We ran rev-vdW-DF2 on one fluorine atom replacing a host atom 4.0 Å beneath the (111) face of ferromagnetic nickel (remark: this method missed its lab check on pure metals) and found that its energy to replace nickel with fluorine, using ferromagnetic solid nickel and gas-phase HF minus ½ H₂ as reservoirs is 3.03 eV.
We ran rev-vdW-DF2 on a single Al-for-Mo substitution 5.0 Å under the terminating Si plane of tetragonal MoSi₂(112) (remark: this method missed its lab check on pure metals) and found that its substitution energy E_sub (Al on the Mo site, elemental solid reference states) is 2.80 eV.
When a single Mg dopant replacing a host atom 1.2 Å under the Cu(110) surface is calculated with RPBE on rescaled rev-vdW-DF2 geometries (remark: the same calculation in rev-vdW-DF2 missed its lab check on pure metals), the substitution energy E_sub (Mg on the Cu site, elemental solid reference states) is -0.22 eV and the impurity segregation energy, E(this site) − E(same site type 3.7 Å deep) is -0.12 eV.
When one arsenic atom incorporated in delta-phase Ni₂Si at the silicon lattice site 3.5 Å below the (100) surface terminated by nickel (indexed with b < a < c) is calculated with BEEF-vdW on rescaled rev-vdW-DF2 geometries (remark: the same calculation in rev-vdW-DF2 missed its lab check on pure metals; the clean slab may be magnetic), the ΔE_sub (As from AsH₃(g) − 3/2 H₂(g), Si to Si(s)) is 0.40 eV.
When substitutional Nb on the W site in amorphous WN (mean of the per-site values) is calculated with r2SCAN (remark: not checked against measurements; a learned potential made the glass), the substitutional formation energy referenced to bulk Nb and bulk W is -1.64 eV.
We ran BEEF-vdW on rescaled rev-vdW-DF2 geometries on O in place of one Co atom 4.3 Å below the Co/Si-terminated CoSi(100) surface (O relaxes off the site) (remark: the same calculation in rev-vdW-DF2 missed its lab check on pure metals; the clean slab may be magnetic) and found that its substitutional defect formation energy E_f (μ_O from gas-phase H₂O minus H₂, μ_Co from the ferromagnetic elemental solid) is 3.25 eV.
We ran rev-vdW-DF2 on B substituting for one Si atom in the outermost atomic layer of Si-terminated NiSi₂(111) (remark: this method missed its lab check on pure metals) and found that its ΔE_sub (B from BH₃(g) − 3/2 H₂(g), Si to Si(s)) is 0.23 eV and its impurity segregation energy, E(this site) − E(same site type 4.6 Å deep) is -0.20 eV.
We ran rev-vdW-DF2 on Br in place of one Si atom in the top plane of the Si-terminated NbSi2(10-12) surface (Br relaxes off the site) (remark: this method missed its lab check on pure metals) and found that its Br_Si defect formation energy with chemical potentials fixed by gas-phase HBr minus ½ H₂ for Br and the elemental solid for Si is -1.16 eV and its impurity segregation energy, E(this site) − E(same site type 4.1 Å deep) is -3.83 eV.
We ran r2SCAN+rVV10 on rescaled rev-vdW-DF2 geometries on N in place of one Ru atom 2.3 Å below the stepped Ru(10-15) surface (N relaxes off the site) (remark: the same calculation in rev-vdW-DF2 missed its lab check on pure metals) and found that its ΔE_sub (N from NH₃(g) − 3/2 H₂(g), Ru to Ru(s)) is 2.12 eV and its impurity segregation energy, E(this site) − E(same site type 3.9 Å deep) is -1.67 eV.
We ran r2SCAN+rVV10 on rescaled rev-vdW-DF2 geometries on Al/Sc-terminated Al₃Sc(111) with one Sc atom 0.2 Å below the surface replaced by P (P shifts off the site during geometry optimization) (remark: the same calculation in rev-vdW-DF2 missed its lab check on pure metals) and found that its ΔE_sub (P from PH₃(g) − 3/2 H₂(g), Sc to Sc(s)) is 1.82 eV and its impurity segregation energy, E(this site) − E(same site type 4.9 Å deep) is -1.08 eV.
When one silver atom incorporated on the iridium sublattice of IrSi at 0.6 Å below the silicon-terminated (011) face (indexed with b < a < c) is calculated with RPBE on rescaled rev-vdW-DF2 geometries (remark: the same calculation in rev-vdW-DF2 missed its lab check on pure metals), the substitution energy E_sub (Ag on the Ir site, elemental solid reference states) is 1.04 eV and the impurity segregation energy, E(this site) − E(same site type 3.5 Å deep) is -0.41 eV.
When a single As_Rh defect on a site 2.2 Å under the stepped (211) surface of Rh is calculated with r2SCAN+rVV10 on rescaled rev-vdW-DF2 geometries (remark: the same calculation in rev-vdW-DF2 missed its lab check on pure metals; the slab may have a lower magnetic state), the ΔE_sub (As from AsH₃(g) − 3/2 H₂(g), Rh to Rh(s)) is -1.04 eV and the impurity segregation energy, E(this site) − E(same site type 4.5 Å deep) is -0.41 eV.
We ran rev-vdW-DF2 on Ag substituting for one Si atom at a depth of 0.6 Å in Si-terminated C54 TiSi₂(111) (crystal axes a, b, c in order of increasing length) (remark: this method missed its lab check on pure metals; the clean surface is partly reconstructed; metastable, as a structure with a displaced host atom lies lower) and found that its substitution energy E_sub (Ag on the Si site, elemental solid reference states) is 1.02 eV and its impurity segregation energy, E(this site) − E(same site type 4.4 Å deep) is -0.89 eV.
When W on Zr's site in amorphous Zr41Si11N48 (mean over sites) is calculated with r2SCAN (remark: not checked against measurements; a learned potential made the glass), the substitutional formation energy referenced to bulk W and bulk Zr is 3.20 eV.
When Br in place of one Mo atom 5.2 Å below the Mo(111) surface is calculated with rev-vdW-DF2 (remark: this method missed its lab check on pure metals), the Br_Mo defect formation energy with chemical potentials fixed by gas-phase HBr minus ½ H₂ for Br and the elemental solid for Mo is 3.73 eV.
We ran r2SCAN+rVV10 on rescaled rev-vdW-DF2 geometries on the (111) face of aluminum with one molybdenum atom incorporated substitutionally in its first atomic layer (remark: the same calculation in rev-vdW-DF2 missed its lab check on pure metals) and found that its substitution energy E_sub (Mo on the Al site, elemental solid reference states) is -0.24 eV and its impurity segregation energy, E(this site) − E(same site type 4.7 Å deep) is 0.76 eV.